Computed values

With r2SCAN+U, we obtain for NiSbBO5 [C2/c] a volumetric mass density of 5.65 g/cm^3. Calculations on the gadolinium vanadium oxide Gd$_{2}$V$_{2}$O$_{7}$ [C2, #5] with r2SCAN+U yield a volumetric mass density of 5.36 g/cm^3. Calculations on Ag$_{3}$AsS$_{4}$ [I$\bar{4}$2m, #121] with r²SCAN yield a volumetric mass density of 4.81 g/cm^3. When NH4CdPO4(H2O) (orthorhombic) is measured, the density is 3.11 g/cm³. With r2SCAN+rVV10, we obtain for NH4CdPO4·H2O [Pnma] a volumetric mass density of 3.19 g/cm^3. Calculations on Ag$_{5}$(AsO$_{4}$)F$_{2}$ [Amm2, #38] with r²SCAN yield a volumetric mass density of 6.85 g/cm^3. Calculations on the strontium titanium oxide Sr$_{2}$Ti$_{3}$O$_{8}$ [C2/m, #12] with r²SCAN yield a volumetric mass density of 4.29 g/cm^3. With r²SCAN, we obtain for the lanthanum platinum aluminum silicide La$_{2}$Pt$_{3}$Al$_{4}$Si [P$\bar{4}$m2, #115] a volumetric mass density of 8.51 g/cm^3. Calculations on MnTaO5 [Pnma] with r2SCAN+U yield a volumetric mass density of 4.70 g/cm^3.